{"compound": "BaAg2AlTe4", "space_group": "I-42m, No. 121", "method": "r²SCAN+rVV10", "mean Bader charge on silver atoms [e]": 0.19, "mean Bader charge on barium atoms [e]": 1.42, "mean Bader charge on aluminum atoms [e]": 2.00, "mean Bader charge on tellurium atoms [e]": -0.95}
{"compound": "Y3Sn2Si2", "space_group": "C2/m, No. 12", "method": "DFT (r2SCAN)", "mean Bader charge on yttrium atoms [e]": 1.55, "mean Bader charge on tin atoms [e]": -1.31, "mean Bader charge on silicon atoms [e]": -1.02}
{"compound": "Cs2Al(NO3)5", "space_group": "P3121, No. 152", "method": "DFT (r2SCAN)", "mean Bader charge on cesium atoms [e]": 0.95, "mean Bader charge on aluminum atoms [e]": 2.60, "mean Bader charge on nitrogen atoms [e]": 0.91, "mean Bader charge on oxygen atoms [e]": -0.60}
{"compound": "Ni2CuAl2", "space_group": "C2/c, No. 15", "method": "DFT (r2SCAN)", "mean Bader charge on nickel atoms [e]": -1.35, "mean Bader charge on copper atoms [e]": -0.80, "mean Bader charge on aluminum atoms [e]": 1.75}
{"compound": "Mg2CdSeS2", "space_group": "Cmc21, No. 36", "method": "r²SCAN+rVV10", "mean Bader charge on magnesium atoms [e]": 1.67, "mean Bader charge on cadmium atoms [e]": 0.88, "mean Bader charge on selenium atoms [e]": -1.24, "mean Bader charge on sulfur atoms [e]": -1.49}
{"compound": "C7H12AgNO3S", "space_group": "C2, No. 5", "method": "r²SCAN+rVV10", "mean Bader charge on silver atoms [e]": 0.56, "mean Bader charge on carbon atoms [e]": 0.48, "mean Bader charge on oxygen atoms [e]": -1.26, "mean Bader charge on nitrogen atoms [e]": -1.31, "mean Bader charge on hydrogen atoms [e]": 0.09, "mean Bader charge on sulfur atoms [e]": 0.06}
{"compound": "Sc2MgNi2", "space_group": "Immm, No. 71", "method": "DFT (r2SCAN)", "mean Bader charge on scandium atoms [e]": 1.42, "mean Bader charge on magnesium atoms [e]": 1.40, "mean Bader charge on nickel atoms [e]": -2.12}
{"compound": "Y(NO3)3", "space_group": "P21/c", "method": "r²SCAN+rVV10", "mean Bader charge on yttrium atoms [e]": 2.33, "mean Bader charge on nitrogen atoms [e]": 0.90, "mean Bader charge on oxygen atoms [e]": -0.56}
{"compound": "C12H18S6", "space_group": "R-3", "method": "r²SCAN+rVV10", "mean Bader charge on carbon atoms [e]": -0.05, "mean Bader charge on hydrogen atoms [e]": 0.05, "mean Bader charge on sulfur atoms [e]": -0.07}
{"compound": "Cs3La(AsO4)2", "space_group": "P-3m1, No. 164", "method": "DFT (r2SCAN)", "mean Bader charge on cesium atoms [e]": 0.88, "mean Bader charge on lanthanum atoms [e]": 2.27, "mean Bader charge on arsenic atoms [e]": 2.78, "mean Bader charge on oxygen atoms [e]": -1.31}
{"compound": "LaNb2Ge2", "space_group": "I4/mmm, No. 139", "method": "DFT (r2SCAN)", "mean Bader charge on lanthanum atoms [e]": 1.49, "mean Bader charge on niobium atoms [e]": 0.54, "mean Bader charge on germanium atoms [e]": -1.29}
{"compound": "LiFeF6", "space_group": "P42nm", "method": "r²SCAN+U", "mean Bader charge on lithium atoms [e]": 0.93, "mean Bader charge on iron atoms [e]": 2.32, "mean Bader charge on fluorine atoms [e]": -0.54}
{"compound": "Cd(NO3)(OH)·H2O", "space_group": "Pbca", "method": "r²SCAN+rVV10", "mean Bader charge on cadmium atoms [e]": 1.40, "mean Bader charge on nitrogen atoms [e]": 0.89, "mean Bader charge on hydrogen atoms [e]": 0.63, "mean Bader charge on oxygen atoms [e]": -0.84}
{"compound": "Li5AmO5", "space_group": "C2/m, No. 12", "method": "DFT (r2SCAN)", "mean Bader charge on lithium atoms [e]": 0.90, "mean Bader charge on americium atoms [e]": 2.37, "mean Bader charge on oxygen atoms [e]": -1.37}
{"compound": "Li3TeS3Br", "space_group": "R3m", "method": "DFT (r2SCAN)", "mean Bader charge on lithium atoms [e]": 0.89, "mean Bader charge on tellurium atoms [e]": 1.19, "mean Bader charge on sulfur atoms [e]": -1.01, "mean Bader charge on bromine atoms [e]": -0.84}
{"compound": "CaNiPaS4", "space_group": "P21/m", "method": "DFT (r2SCAN)", "mean Bader charge on calcium atoms [e]": 1.55, "mean Bader charge on nickel atoms [e]": 0.38, "mean Bader charge on protactinium atoms [e]": 2.24, "mean Bader charge on sulfur atoms [e]": -1.04}
{"compound": "CeAuAl3", "space_group": "I4mm, No. 107", "method": "DFT (r2SCAN)", "mean Bader charge on cerium atoms [e]": 1.43, "mean Bader charge on gold atoms [e]": -3.15, "mean Bader charge on aluminum atoms [e]": 0.57}
{"compound": "Ir2CuGe", "space_group": "Fm-3m", "method": "DFT (r2SCAN)", "mean Bader charge on iridium atoms [e]": -0.56, "mean Bader charge on copper atoms [e]": 0.36, "mean Bader charge on germanium atoms [e]": 0.77}
{"compound": "K3GeO3(NH2)", "space_group": "P-1, No. 2", "method": "DFT (r2SCAN)", "mean Bader charge on potassium atoms [e]": 0.84, "mean Bader charge on germanium atoms [e]": 2.29, "mean Bader charge on oxygen atoms [e]": -1.39, "mean Bader charge on nitrogen atoms [e]": -1.40, "mean Bader charge on hydrogen atoms [e]": 0.38}
{"compound": "Pa2O4Se", "space_group": "R-3m, No. 166", "method": "DFT (r2SCAN)", "mean Bader charge on protactinium atoms [e]": 2.89, "mean Bader charge on oxygen atoms [e]": -1.19, "mean Bader charge on selenium atoms [e]": -0.99}
{"compound": "Co5Ru", "space_group": "Cm, No. 8", "method": "DFT (r2SCAN)", "mean Bader charge on cobalt atoms [e]": 0.06, "mean Bader charge on ruthenium atoms [e]": -0.29}
{"compound": "Ba4MgIn3", "space_group": "P4/mmm", "method": "DFT (r2SCAN)", "mean Bader charge on barium atoms [e]": 1.09, "mean Bader charge on magnesium atoms [e]": -0.49, "mean Bader charge on indium atoms [e]": -1.28}
{"compound": "TlGeCl2F", "space_group": "P21/m, No. 11", "method": "r²SCAN+rVV10", "mean Bader charge on thallium atoms [e]": 0.79, "mean Bader charge on germanium atoms [e]": 1.26, "mean Bader charge on chlorine atoms [e]": -0.64, "mean Bader charge on fluorine atoms [e]": -0.76}
{"compound": "NbNi9Al2", "space_group": "P4/mmm", "method": "DFT (r2SCAN)", "mean Bader charge on niobium atoms [e]": 1.28, "mean Bader charge on nickel atoms [e]": -0.59, "mean Bader charge on aluminum atoms [e]": 2.00}